DFT results

Calculations on orthorhombic BeNi<sub>4</sub>Sc (Cmmm, No. 65) with r2SCAN meta-GGA yield a bulk modulus of 170 GPa.

With r2SCAN meta-GGA, we obtain for tetragonal V<sub>5</sub>C<sub>4</sub> (I4/m, No. 87) a bulk modulus of 243 GPa.

Calculations on monoclinic NaB<sub>2</sub>F<sub>7</sub> (Pc, No. 7) with r2SCAN meta-GGA yield a bulk modulus of 7 GPa.

Calculations on hexagonal ordered Hf<sub>0.5</sub>Ti<sub>1.5</sub>B<sub>2</sub>C (P6<sub>3</sub>/mmc, No. 194) (without spin polarization) with r2SCAN meta-GGA yield a bulk modulus of 250 GPa.

With r2SCAN meta-GGA, we obtain for rhombohedral TiCr<sub>2</sub>FeO<sub>6</sub> (R3, No. 146) a bulk modulus of 221 GPa.

With r2SCAN meta-GGA, we obtain for LaAl2Si2 (P-3m1) a bulk modulus of 77 GPa.

Calculations on triclinic Cs<sub>2</sub>C<sub>7</sub>N<sub>10</sub> (P1, No. 1) with r2SCAN+rVV10 yield a bulk modulus of 25 GPa.

Calculations on Na2PdC2 (P-3m1) with r2SCAN+rVV10 yield a bulk modulus of 52 GPa.